## Sc3Zr5N in P3m1
r2SCAN results
v_F (rms): 2.07 10⁵ m/s
plasma frequency ω_p along a: 1.72 eV
unscreened plasma frequency along b: 1.72 eV
plasma frequency along the c axis: 2.63 eV

## rhombohedral CIn₂S₂Ta₂ in No. 166
r2SCAN results
v_F (rms): 8.93 10⁵ m/s
plasma frequency ω_p along a: 6.93 eV
unscreened plasma frequency along b: 6.93 eV
plasma frequency along the c axis: 2.53 eV
r2SCAN Drude plasma frequency averaged in the layer plane: 6.93 eV